Computed values

Formula; Symmetry; Theory; Remark; Energy of mixing from Pt and Ag in the Fm-3m structure [meV/atom]
PtAg; P4/mmm; EAM (force field); doubtful: the cell and its end members may not have kept one structure; 241.3